{"formula": "palladium silicide (Pd2Si)", "sg": "P-62m", "case": "Re dissolved, rich limits set by the pure elements or spontaneous vacancies, ignoring other compounds", "xc": "r²SCAN", "remark": "this method missed its lab check", "equilibrium activation energy for diffusion by the Pd vacancy mechanism, relative to its most stable site (Pd-rich limit) [eV]": 2.78, "activation energy for Pd-vacancy-mediated diffusion at equilibrium under Si-rich conditions, referenced to the most stable site [eV]": 1.74}